Relaxed structures from a DFT study of a Si vacancy near the interface of SiO2 on 4H-SiC(1-100)

They can include metastable forms and reference structures, such as a clean host or a free molecule. Learned potentials proposed many of the starting structures, and made any amorphous part.

A periodic cell (C80H4O69Si111, charge +2), relaxed in r2SCAN:
264
Lattice="12.3112 0 0 0 10.0772 0 -0.1149 0.7693 25.09" pbc="T T T"
C 4.574 7.129 0.144
Si 7.621 5.128 0.185
Si 4.528 5.195 0.177
C 7.763 7.094 0.184
C 1.458 7.161 0.238
H 2.991 10.018 0.155
Si 1.471 5.272 0.304
Si 10.731 5.152 0.367
C 10.699 7.069 0.393
Si 6.126 7.712 0.992
Si 12.297 2.65 1.148
Si 3.017 2.766 1.108
C 6.105 4.485 1.072
Si 3.024 7.72 1.121
Si 6.136 2.576 1.216
Si 9.204 2.674 1.242
C 9.137 4.519 1.151
C 12.292 4.536 1.173
C 3.033 4.649 1.19
Si 12.264 7.745 1.203
C 3.009 9.6 1.169
C 12.201 9.624 1.219
Si 9.175 7.789 1.255
C 9.011 9.764 1.396
C 1.529 2.076 2.026
C 4.553 2.069 2.031
Si 1.471 0.189 2.059
Si 4.466 0.21 2.061
C 10.761 2.089 2.084
Si 10.746 0.217 2.168
C 7.735 1.85 2.169
C 8.041 0.34 2.351
C 6.162 7.151 2.808
Si 6.123 5.201 2.87
Si 9.192 5.205 2.931
C 3.056 7.132 2.91
Si 3.046 5.242 2.95
Si 12.291 5.2 2.956
C 9.226 7.098 2.96
C 12.292 7.1 2.955
C 7.707 9.733 3.638
Si 1.519 2.711 3.821
Si 4.574 2.723 3.831
C 1.518 4.596 3.843
C 4.595 4.61 3.799
C 7.652 4.581 3.79
C 10.737 4.6 3.824
Si 1.52 7.742 3.837
Si 4.604 7.738 3.776
Si 7.693 7.772 3.762
C 1.514 9.634 3.825
C 4.628 9.629 3.775
Si 7.67 2.691 3.884
Si 10.76 2.725 3.855
Si 10.766 7.727 3.859
C 10.755 9.624 3.881
Si 3.05 0.195 4.711
Si 6.153 0.234 4.666
C -0.018 2.086 4.716
C 3.051 2.085 4.704
C 6.114 2.105 4.704
C 9.227 2.098 4.747
Si -0.006 0.192 4.752
Si 9.26 0.224 4.76
C 7.673 7.159 5.543
Si 1.512 5.231 5.628
Si 4.595 5.236 5.593
Si 7.666 5.244 5.585
Si 10.747 5.236 5.615
C 1.52 7.126 5.609
C 4.608 7.132 5.555
C 10.756 7.125 5.617
C 6.159 9.65 6.428
Si -0.025 2.719 6.502
Si 3.049 2.717 6.49
Si 6.132 2.726 6.486
Si 9.221 2.73 6.526
C 3.061 4.605 6.493
C 6.131 4.612 6.461
C 9.207 4.617 6.484
C 12.277 4.605 6.502
Si -0.02 7.749 6.521
Si 3.068 7.747 6.488
Si 6.143 7.761 6.461
Si 9.214 7.752 6.491
C -0.018 9.639 6.507
C 3.065 9.637 6.47
C 9.207 9.641 6.492
C 4.597 2.091 7.33
Si 4.609 10.275 7.346
C 1.506 2.089 7.364
C 7.671 2.097 7.36
C 10.76 2.102 7.406
Si 1.52 10.274 7.39
Si 7.675 10.282 7.377
Si 10.762 10.282 7.409
Si 6.13 5.242 8.244
C 6.154 7.135 8.226
Si 3.061 5.234 8.294
Si 9.213 5.245 8.279
Si 12.269 5.237 8.299
C -0.03 7.129 8.292
C 3.071 7.128 8.265
C 9.214 7.137 8.26
Si 1.495 2.71 9.146
Si 4.6 2.718 9.097
Si 7.67 2.723 9.143
C 7.661 4.61 9.101
Si 4.632 7.744 9.144
C 4.612 9.629 9.107
C 7.685 9.648 9.137
Si 10.76 2.727 9.208
C 1.498 4.599 9.154
C 4.616 4.607 9.167
C 10.732 4.618 9.215
Si 1.523 7.753 9.165
Si 7.68 7.763 9.156
Si 10.736 7.76 9.193
C 1.514 9.64 9.156
C 10.759 9.649 9.173
C 3.061 2.059 9.919
C 6.116 2.083 9.966
C 9.203 2.093 10.03
Si 3.073 10.239 10.015
Si 6.136 10.277 10.002
C -0.007 2.109 10.117
Si -0.015 10.283 10.094
Si 9.22 10.287 10.056
Si 1.491 5.245 10.933
Si 7.651 5.248 10.858
C 1.526 7.136 10.935
C 4.672 7.125 10.923
C 7.686 7.146 10.932
Si 4.655 5.231 10.993
Si 10.725 5.27 11.035
C 10.717 7.162 10.993
Si 3.044 2.709 11.626
Si 6.072 2.687 11.729
Si 9.216 2.697 11.812
C 3.042 4.598 11.75
C 9.126 4.573 11.784
Si 3.12 7.708 11.781
Si -0.024 7.775 11.818
Si 6.179 7.812 11.835
C 3.084 9.579 11.791
C 6.144 9.685 11.762
C 9.225 9.704 11.838
Si -0.008 2.765 11.946
C 6.212 4.561 11.863
C -0.038 4.66 11.935
Si 9.18 7.829 11.882
C -0.013 9.637 11.882
C 4.522 2.097 12.598
C 7.609 2.125 12.64
C 1.619 2.057 12.659
C 10.741 2.096 12.727
Si 1.576 10.229 12.697
Si 4.599 10.285 12.661
Si 7.653 10.336 12.684
Si 10.766 10.299 12.801
O 8.7 4.954 13.153
O 3.297 6.934 13.23
O 12.241 7.115 13.315
Si 7.158 4.458 13.539
Si 2.999 5.344 13.466
O 6.385 7.496 13.457
O 8.974 7.566 13.507
Si 0.085 5.518 13.63
H 10.671 2.484 13.754
O 7.309 2.843 13.891
O 2.13 2.53 13.956
Si 3.774 2.778 14.14
H 4.634 9.818 14.062
O 1.569 5.259 14.2
O 1.729 9.708 14.219
O 7.61 9.719 14.192
O 4.014 4.406 14.331
Si 7.654 8.089 14.342
O 10.819 9.819 14.362
O 11.378 5.093 14.804
O 6.648 5.132 14.876
O 4.215 2.067 15.494
O 2.79 7.732 15.741
Si 1.757 8.991 15.668
O 7.643 7.804 15.932
Si 11.183 9.401 15.894
O 0.231 8.51 15.956
Si 11.33 4.684 16.372
Si 6.107 5.157 16.398
O 11.011 3.097 16.456
O 5.07 6.403 16.469
O 9.947 8.668 16.603
O 11.511 0.61 16.796
Si 3.979 7.518 16.836
O 2.274 10.091 16.754
Si 4.202 2.828 16.926
O 5.49 3.776 16.97
O 2.954 3.848 17.075
O 0.451 4.93 17.129
O 10.124 5.457 17.1
O 4.616 9.016 17.111
Si 8.498 8.344 17.24
O 7.419 5.266 17.287
Si 11.691 2.029 17.464
O 0.928 2.419 17.715
Si 3.579 10.144 17.728
Si 1.533 3.92 17.817
O 4.167 1.565 17.946
Si 8.799 5.537 18.023
O 7.762 9.633 17.958
O 3.235 7.091 18.222
O 8.669 7.146 18.358
O 11.02 2.124 18.93
O 8.895 4.374 19.176
O 3.173 9.586 19.202
O 1.816 4.327 19.358
Si 8.006 10.204 19.485
Si 3.318 8.006 19.554
O 9.577 9.786 19.625
O 7.881 1.782 19.784
O 4.798 7.758 20.162
Si 8.56 3.239 20.312
O 11.685 8.149 20.332
Si 11.273 2.149 20.525
O 2.081 7.599 20.495
O 7.005 9.314 20.476
Si 10.668 9.368 20.728
Si 1.199 4.319 20.842
O 0.199 3.062 21.012
Si 0.595 7.32 21.047
Si 6.103 8.064 21.047
O 9.899 2.778 21.11
O 0.381 5.714 21.052
O 11.522 10.711 21.067
O 6.932 6.678 21.259
O 7.774 4.158 21.451
O 2.431 4.119 21.928
O 9.689 8.963 21.953
Si 7.8 5.629 22.146
O 9.248 6.395 22.355
O 5.486 8.352 22.529
O 0.568 7.855 22.572
Si 9.398 7.861 23.053
O 2.881 8.93 23.119
Si 2.736 4.471 23.464
Si 1.342 8.756 23.63
Si 4.416 8.844 23.592
O 7.309 5.46 23.718
O 0.689 10.267 23.701
O 4.104 5.361 23.757
O 1.464 5.394 23.905
O 8.014 8.182 23.909
O 4.882 10.41 23.857
H 10.66 5.516 24.046
O 7.583 10.793 24.047
O 10.384 0.778 24.065
O 10.654 8.102 24.065
Si 11.928 1.007 24.593
O 2.856 3.229 24.563
Si 6.103 0.927 24.69
Si 8.978 1.208 24.731
O 12.165 2.629 24.769
O 8.989 2.831 24.818
O 5.971 2.534 24.882

A periodic cell (C80H4O69Si111, charge +4), relaxed in r2SCAN:
264
Lattice="12.3112 0 0 0 10.0772 0 -0.1149 0.7693 25.09" pbc="T T T"
Si 7.629 5.151 0.172
Si 4.489 5.306 0.164
C 7.763 7.05 0.213
C 4.607 7.209 0.181
H 3.058 10.032 0.193
Si 1.463 5.298 0.309
C 1.482 7.19 0.254
Si 10.734 5.131 0.355
C 10.732 7.046 0.374
Si 2.981 2.791 1.102
Si 5.886 2.802 1.055
C 6.066 4.603 1.06
Si 6.182 7.72 1.074
Si 3.045 7.765 1.144
Si 12.274 2.652 1.158
C 9.133 4.547 1.168
C 12.284 4.535 1.184
C 3.024 4.678 1.192
Si 9.195 7.697 1.234
Si 12.278 7.757 1.2
C 3.074 9.633 1.216
C 12.198 9.634 1.232
C 6.397 9.679 1.331
Si 9.151 2.733 1.399
C 8.98 9.649 1.368
C 1.514 2.083 2.034
C 4.54 2.085 2.018
Si 1.498 0.189 2.059
Si 4.634 0.181 2.068
C 10.727 2.06 2.112
C 7.681 9.771 2.134
Si 10.684 0.165 2.158
Si 6.104 5.211 2.897
Si 9.196 5.215 2.943
C 3.054 7.133 2.929
C 6.149 7.099 2.864
Si 3.039 5.248 2.954
Si 12.286 5.196 2.956
C 9.225 7.092 2.976
C 12.29 7.092 2.957
C 7.675 9.635 3.63
Si 7.712 2.727 3.742
Si 1.521 2.704 3.821
Si 4.574 2.713 3.806
C 1.513 4.589 3.849
C 4.585 4.594 3.811
C 7.65 4.602 3.798
C 10.735 4.579 3.832
Si 1.517 7.74 3.837
Si 4.593 7.738 3.795
Si 7.669 7.678 3.801
C 1.508 9.629 3.833
C 4.59 9.626 3.819
Si 10.769 2.696 3.863
Si 10.769 7.717 3.859
C 10.755 9.6 3.884
Si 6.135 0.176 4.639
C 6.159 2.07 4.61
Si -0.013 0.175 4.74
Si 3.047 0.178 4.711
Si 9.213 0.168 4.683
C -0.011 2.071 4.723
C 3.057 2.074 4.698
C 9.208 2.063 4.696
Si 1.51 5.222 5.622
Si 4.588 5.224 5.59
Si 7.662 5.22 5.586
Si 10.746 5.219 5.607
C 1.516 7.114 5.618
C 4.601 7.117 5.577
C 7.672 7.125 5.582
C 10.755 7.105 5.623
Si 6.151 2.7 6.426
C 6.159 9.636 6.43
Si -0.021 2.7 6.49
Si 3.05 2.702 6.47
Si 9.207 2.699 6.481
C 3.056 4.591 6.5
C 6.128 4.587 6.459
C 9.205 4.588 6.48
C 12.273 4.587 6.508
Si -0.023 7.735 6.514
Si 3.061 7.738 6.491
Si 6.135 7.747 6.466
Si 9.214 7.74 6.485
C -0.021 9.621 6.508
C 3.055 9.626 6.485
C 9.199 9.626 6.465
C 4.611 2.078 7.304
C 7.671 2.077 7.345
Si 4.607 10.26 7.334
C 1.509 2.072 7.364
C 10.751 2.077 7.386
Si 1.516 10.255 7.386
Si 7.677 10.263 7.354
Si 10.751 10.255 7.38
Si 6.123 5.228 8.229
C 6.151 7.121 8.236
Si -0.037 5.224 8.283
Si 3.056 5.224 8.284
Si 9.209 5.23 8.257
C -0.032 7.11 8.298
C 3.068 7.116 8.278
C 9.212 7.119 8.262
Si 1.499 2.694 9.127
Si 4.6 2.71 9.066
Si 7.665 2.712 9.11
C 7.66 4.596 9.106
Si 4.628 7.737 9.144
Si 7.679 7.752 9.146
C 4.617 9.622 9.112
C 7.688 9.64 9.135
Si 10.773 2.703 9.166
C 1.491 4.581 9.16
C 4.614 4.597 9.17
C 10.723 4.589 9.217
Si 1.519 7.739 9.166
Si 10.733 7.737 9.182
C 1.513 9.624 9.164
C 10.759 9.626 9.167
C 3.066 2.048 9.918
C 6.12 2.078 9.957
C 9.202 2.074 10.02
Si 3.073 10.228 10.014
Si 6.141 10.272 9.996
Si 9.231 10.255 10.045
C -0.01 2.084 10.112
Si -0.014 10.254 10.09
Si 7.628 5.255 10.838
Si 1.489 5.235 10.925
C 1.521 7.12 10.943
C 4.673 7.13 10.934
C 7.682 7.141 10.934
Si 4.63 5.239 10.983
Si 10.754 5.241 11.005
C 10.706 7.125 10.994
Si 3.042 2.713 11.616
Si 6.039 2.704 11.688
Si 9.286 2.659 11.757
C 9.064 4.544 11.836
C 3.034 4.594 11.757
Si -0.025 7.743 11.83
Si 3.112 7.703 11.792
Si 6.182 7.808 11.849
C 3.091 9.576 11.796
C 6.155 9.703 11.774
C 9.239 9.682 11.838
Si 0.001 2.744 11.918
C -0.051 4.627 11.944
C 6.201 4.565 11.872
Si 9.179 7.801 11.888
C -0.014 9.608 11.883
C 4.522 2.101 12.603
C 1.63 2.031 12.676
C 7.567 2.128 12.679
C 10.735 2.056 12.737
Si 1.573 10.193 12.717
Si 4.599 10.286 12.678
Si 7.694 10.296 12.702
Si 10.787 10.253 12.825
O 8.716 4.883 13.17
O 3.289 6.934 13.24
O 12.224 7.086 13.322
Si 7.107 4.507 13.538
Si 2.988 5.349 13.477
O 6.396 7.48 13.466
O 8.967 7.517 13.507
Si 0.067 5.493 13.653
H 10.665 2.469 13.755
O 7.431 2.853 13.84
O 2.122 2.505 13.954
H 4.644 9.83 14.08
Si 3.765 2.785 14.16
O 1.558 5.235 14.199
O 1.733 9.67 14.225
O 7.641 9.696 14.203
O 4.011 4.409 14.323
Si 7.666 8.062 14.374
O 10.824 9.798 14.377
O 11.352 5.051 14.8
O 6.632 5.091 14.904
O 4.236 2.082 15.497
Si 1.759 8.972 15.697
O 2.788 7.712 15.767
Si 11.186 9.392 15.93
O 7.646 7.79 15.953
O 0.23 8.497 15.967
Si 11.316 4.671 16.389
O 10.991 3.088 16.476
Si 6.099 5.16 16.451
O 5.073 6.406 16.468
O 9.939 8.659 16.603
O 2.277 10.095 16.749
O 11.512 0.611 16.804
Si 3.982 7.517 16.868
Si 4.194 2.83 16.951
O 5.485 3.774 16.997
O 2.943 3.846 17.065
O 0.447 4.929 17.11
O 10.117 5.472 17.089
O 4.614 9.02 17.112
O 7.431 5.271 17.292
Si 8.5 8.349 17.275
Si 11.684 2.028 17.492
O 0.923 2.424 17.716
Si 3.574 10.14 17.742
Si 1.524 3.926 17.824
O 4.16 1.562 17.951
Si 8.809 5.542 18.043
O 7.769 9.646 17.965
O 3.263 7.087 18.256
O 8.671 7.148 18.379
O 11.022 2.126 18.953
O 8.914 4.378 19.178
O 3.159 9.588 19.206
O 1.8 4.351 19.357
Si 8.015 10.225 19.498
Si 3.319 8.015 19.588
O 9.584 9.795 19.63
O 7.893 1.803 19.785
O 4.79 7.795 20.213
Si 8.564 3.255 20.326
O 11.676 8.167 20.38
O 2.074 7.608 20.506
O 7.009 9.342 20.477
Si 11.274 2.168 20.553
Si 1.193 4.345 20.85
Si 10.662 9.392 20.756
O 0.204 3.082 21.023
O 11.516 0.655 21.098
O 9.901 2.804 21.131
O 0.372 5.735 21.072
Si 0.594 7.34 21.078
Si 6.1 8.12 21.087
O 6.907 6.722 21.309
O 7.769 4.193 21.44
O 2.437 4.159 21.926
O 9.665 9.008 21.976
Si 7.788 5.653 22.154
O 9.23 6.427 22.381
O 0.616 7.879 22.601
O 5.508 8.482 22.56
Si 9.373 7.899 23.065
O 2.919 9.033 23.172
Si 2.729 4.515 23.46
Si 1.375 8.805 23.647
Si 4.457 8.966 23.646
O 7.307 5.444 23.725
O 0.687 10.299 23.712
O 4.081 5.435 23.76
O 7.624 0.854 23.857
O 1.444 5.411 23.917
O 8.012 8.258 23.946
H 10.644 5.473 24.04
O 4.934 10.51 23.99
O 10.382 0.875 24.092
O 10.655 8.115 24.062
Si 11.934 1.034 24.61
O 2.872 3.269 24.559
Si 6.233 1.083 24.655
Si 8.944 1.175 24.739
O 6.041 2.712 24.823
O 12.171 2.657 24.781
O 8.791 2.77 25.071

A periodic cell (C80H4O69Si111, charge +4), relaxed in r2SCAN:
264
Lattice="12.3112 0 0 0 10.0772 0 -0.1149 0.7693 25.09" pbc="T T T"
C 4.572 7.134 0.128
H 2.991 10.016 0.135
Si 7.62 5.134 0.167
Si 4.527 5.2 0.157
C 7.762 7.104 0.166
C 1.458 7.163 0.221
Si 10.732 5.156 0.345
Si 1.473 5.274 0.282
C 10.698 7.073 0.374
Si 6.122 7.705 0.976
Si 12.3 2.654 1.126
Si 3.021 2.768 1.088
C 6.105 4.495 1.06
C 9.137 4.526 1.136
Si 3.022 7.726 1.098
Si 6.133 2.59 1.191
Si 9.205 2.682 1.219
C 12.293 4.54 1.157
C 3.034 4.652 1.175
Si 9.176 7.797 1.235
Si 12.265 7.75 1.179
C 3.011 9.604 1.152
C 12.202 9.629 1.202
C 9.008 9.771 1.377
Si 1.475 0.193 2.035
Si 4.491 0.204 2.02
C 1.531 2.08 2.011
C 4.558 2.071 2.014
Si 10.748 0.223 2.144
C 10.762 2.094 2.068
C 7.736 1.854 2.151
C 8.044 0.349 2.329
C 6.162 7.152 2.796
Si 3.047 5.247 2.928
Si 6.123 5.206 2.85
Si 9.192 5.211 2.907
Si 12.292 5.205 2.931
C 3.057 7.137 2.895
C 9.226 7.104 2.944
C 12.293 7.104 2.938
C 7.713 9.74 3.627
Si 7.692 7.779 3.737
Si 1.521 2.715 3.797
Si 4.575 2.725 3.804
Si 10.761 2.729 3.83
C 1.518 4.6 3.829
C 4.596 4.613 3.787
C 7.653 4.585 3.776
C 10.738 4.605 3.809
Si 1.522 7.747 3.812
Si 4.605 7.746 3.752
Si 10.767 7.733 3.833
C 1.517 9.639 3.81
C 4.63 9.635 3.757
Si 7.67 2.696 3.86
C 10.757 9.629 3.865
Si 6.154 0.238 4.639
Si -0.004 0.196 4.726
Si 3.057 0.198 4.682
Si 9.258 0.227 4.733
C -0.017 2.09 4.7
C 3.053 2.089 4.689
C 6.116 2.11 4.691
C 9.228 2.102 4.732
C 4.609 7.138 5.543
C 7.674 7.166 5.528
Si 1.514 5.238 5.601
Si 4.595 5.243 5.568
Si 10.747 5.242 5.587
Si 7.665 5.251 5.558
C 1.522 7.131 5.596
C 10.757 7.13 5.602
Si 6.143 7.77 6.436
C 6.162 9.658 6.415
Si -0.02 2.721 6.473
Si 3.05 2.721 6.462
Si 6.132 2.733 6.46
Si 9.222 2.734 6.497
C 3.061 4.61 6.482
C 6.133 4.62 6.452
C 9.207 4.622 6.471
C 12.275 4.607 6.489
Si -0.019 7.754 6.494
Si 3.069 7.754 6.465
Si 9.213 7.759 6.463
C -0.015 9.642 6.494
C 3.069 9.644 6.458
C 9.21 9.647 6.478
C 4.598 2.1 7.321
C 7.674 2.105 7.348
Si 4.611 10.283 7.325
C 1.508 2.092 7.351
C 10.762 2.101 7.39
Si 1.524 10.276 7.367
Si 7.678 10.29 7.351
Si 10.764 10.28 7.382
Si 6.127 5.256 8.219
Si 9.21 5.255 8.247
C 6.155 7.146 8.214
C 9.212 7.143 8.244
Si -0.035 5.244 8.267
Si 3.06 5.244 8.268
C -0.029 7.13 8.279
C 3.073 7.136 8.255
Si 1.5 2.713 9.117
Si 4.594 2.731 9.071
Si 7.669 2.735 9.111
C 1.494 4.6 9.145
C 7.663 4.618 9.098
Si 1.524 7.757 9.147
Si 4.632 7.757 9.126
Si 7.681 7.774 9.131
C 1.519 9.643 9.146
C 4.619 9.641 9.101
C 7.69 9.662 9.127
Si 10.779 2.725 9.166
C 4.617 4.619 9.16
C 10.726 4.611 9.207
Si 10.736 7.757 9.166
C 10.765 9.646 9.162
C 3.061 2.066 9.917
C 6.12 2.098 9.953
C 9.207 2.095 10.017
Si 3.075 10.247 10.004
Si 6.143 10.291 9.989
Si 9.234 10.277 10.037
C -0.005 2.103 10.108
Si -0.007 10.273 10.08
Si 7.632 5.274 10.831
Si 1.491 5.253 10.912
C 1.524 7.138 10.925
C 4.675 7.147 10.917
C 7.684 7.16 10.919
Si 4.633 5.257 10.973
Si 10.755 5.261 10.995
C 10.709 7.144 10.978
Si 3.041 2.73 11.612
Si 6.041 2.721 11.684
C 3.035 4.611 11.746
Si 9.287 2.678 11.755
C 9.069 4.563 11.828
Si 3.114 7.719 11.777
Si -0.022 7.76 11.814
Si 6.183 7.824 11.835
C 3.092 9.592 11.785
C 6.156 9.718 11.765
C 9.24 9.7 11.828
Si 0.002 2.762 11.913
C -0.048 4.644 11.933
C 6.204 4.582 11.865
Si 9.181 7.819 11.873
C -0.01 9.624 11.871
C 4.522 2.117 12.595
C 1.631 2.046 12.675
C 7.57 2.141 12.675
C 10.738 2.07 12.732
Si 1.574 10.208 12.71
Si 4.6 10.301 12.669
Si 7.694 10.31 12.697
Si 10.788 10.267 12.813
O 8.718 4.9 13.165
O 3.293 6.948 13.223
O 12.227 7.101 13.306
O 6.397 7.487 13.45
Si 7.111 4.52 13.532
Si 2.99 5.364 13.467
O 8.97 7.528 13.49
Si 0.069 5.51 13.643
H 10.67 2.479 13.752
O 7.429 2.866 13.836
O 2.123 2.518 13.953
H 4.643 9.842 14.07
Si 3.767 2.798 14.154
O 1.56 5.252 14.188
O 1.733 9.682 14.217
O 7.641 9.701 14.194
O 4.011 4.422 14.315
Si 7.667 8.066 14.359
O 10.822 9.797 14.361
O 11.357 5.067 14.791
O 6.632 5.097 14.899
O 4.242 2.081 15.482
O 2.79 7.712 15.737
Si 1.757 8.968 15.681
O 7.646 7.779 15.935
O 0.228 8.486 15.944
Si 11.184 9.381 15.91
O 11.002 3.076 16.441
Si 11.318 4.663 16.374
Si 6.096 5.154 16.446
O 5.067 6.397 16.463
O 9.938 8.646 16.584
O 2.27 10.081 16.746
O 11.513 0.597 16.786
Si 3.973 7.509 16.848
Si 4.194 2.82 16.941
O 2.942 3.835 17.044
O 5.484 3.766 16.99
O 0.446 4.918 17.103
O 10.112 5.445 17.083
O 4.608 9.008 17.103
O 7.424 5.262 17.292
Si 8.5 8.332 17.258
Si 11.685 2.017 17.465
O 0.924 2.41 17.695
Si 3.569 10.127 17.737
Si 1.526 3.911 17.808
O 4.155 1.55 17.939
O 7.759 9.623 17.947
Si 8.806 5.523 18.039
O 3.228 7.078 18.224
O 8.677 7.133 18.365
O 11.015 2.118 18.923
O 8.904 4.357 19.175
O 3.159 9.569 19.202
O 1.813 4.322 19.341
Si 8.008 10.196 19.482
Si 3.312 7.989 19.564
O 9.58 9.771 19.6
O 7.885 1.773 19.776
O 4.799 7.75 20.151
Si 8.564 3.224 20.317
O 11.681 8.131 20.317
Si 11.276 2.136 20.522
O 2.078 7.578 20.498
O 7.007 9.305 20.463
Si 10.669 9.355 20.711
Si 1.198 4.309 20.832
O 0.206 3.046 20.996
O 0.373 5.698 21.042
Si 0.586 7.304 21.04
Si 6.106 8.056 21.037
O 11.526 10.695 21.05
O 9.903 2.762 21.111
O 6.933 6.67 21.246
O 7.776 4.149 21.446
O 2.436 4.115 21.91
O 9.682 8.961 21.935
Si 7.798 5.623 22.135
O 9.245 6.391 22.35
O 5.492 8.353 22.518
O 0.557 7.848 22.563
Si 9.393 7.862 23.034
O 2.881 8.927 23.099
Si 2.74 4.468 23.444
Si 1.34 8.757 23.607
Si 4.415 8.848 23.571
O 4.106 5.361 23.742
O 7.302 5.46 23.707
O 0.691 10.268 23.684
O 4.875 10.418 23.84
O 1.467 5.39 23.89
O 8.01 8.19 23.896
O 10.384 0.782 24.047
H 10.662 5.514 24.026
O 7.578 10.802 24.032
O 10.648 8.11 24.051
O 2.86 3.228 24.548
Si 6.094 0.963 24.645
Si 11.929 1.011 24.569
Si 8.979 1.216 24.707
O 5.968 2.565 24.849
O 12.167 2.632 24.752
O 8.988 2.838 24.799
